[WC] ordered K₀.₅Na₁.₅O (Pn-3m): bulk modulus B0 = 42 GPa